Calculated properties

Compound; Symmetry; Theory; Average volume per atom [A^3/atom]
ordered Zr0.25Ti0.75CoNiZn; I222; PBEsol; 12
CdAg2Br4; Fmm2; PET-OMAD-S (machine-learned potential); 31